Computed values

1. Ba24Ca24Mg23Si3P46 (Cm): LAK calculated band gap in the presence of spin-orbit coupling 0.50 eV
2. rhombohedral Cu₂ZnMo₂O₈ (R3, rhombohedral): r²SCAN net magnetization 0.00 μ_B/atom
3. triclinic LiSr₄GdAg₆(AsO₄)₆ (P1̄, triclinic): r²SCAN (remark: the magnetic order is undecided) maximum local moment m_max 6.86 μB, μ_0M_s 0.13 T, energy of the lowest non-ferromagnetic order relative to the ferromagnetic state 0.0 meV per magnetic atom
4. tetragonal Hf₄Ge₅Se₅ (I4mm, tetragonal): r2SCAN+rVV10 E_f -0.90 eV per atom
5. AlPaBr6Cl2 (P1): r²SCAN net magnetization 0.00 μ_B/atom
6. BiGaF8 (C2/m): an optimally tuned hybrid (PBE-based, with a spin-orbit correction) calculated energy difference ΔE_g between the smallest direct and fundamental band gaps using the optimally tuned (OT) hybrid 0.08 eV
7. TlBiS2 (P63/mmc), (10-12) surface: r²SCAN surface energy per unit area 0.27 J/m2
8. orthorhombic CaPd₂Ga₂ (Fddd, orthorhombic): r²SCAN cell volume per atom 19.7 Å³ per atom
9. orthorhombic HfZr₂V₂MnGe₃ (Pmmn, orthorhombic): r²SCAN net magnetization 0.00 μ_B/atom
10. orthorhombic Ba₁₂Zr₉Mo₂O₃₆ (Cmmm, orthorhombic): r²SCAN cell volume per atom 14.9 Å³ per atom
11. tetragonal TaNb₂Bi (I4/mmm, tetragonal): r²SCAN D_calc 10.77 g/cm³, decomposition energy ΔE_d (compound minus competing phases) 47 meV/atom, atomisation energy per atom 5.78 eV per atom, Fermi-level density of states 0.80 per eV per atom
12. orthorhombic Mn₄SiB₄ (Immm, orthorhombic): r²SCAN (remark: the magnetic order is undecided) net magnetization 0.53 μ_B/atom
13. rhombohedral AgTcO₃ (R3̄c, rhombohedral): r²SCAN calculated E_gap 0.00 eV
14. CuPS (P213): r²SCAN net magnetization 0.00 μ_B/atom
15. hexagonal LiBeSb (P6₃mc, hexagonal): r2SCAN+rVV10 incompressibility 60 GPa
16. low-temperature GeS₂ (Fdd2, orthorhombic), (111) face: r2SCAN+rVV10 surface energy per unit area 0.27 J/m2